First-principles data

PtNi₂CoSi₈ [P4/mmm], (1 1 1)-oriented surface, no spin by r2SCAN meta-GGA → surface energy σ 1.15 J/m2